Computed values

Compound & Space group & Functional & Energy difference ΔE with respect to the Fmmm ordered configuration [meV atom⁻¹] \\
\hline
orthorhombic ordered InTe0.5S0.5 & Ama2 & DFT-LDA & -13.21 \\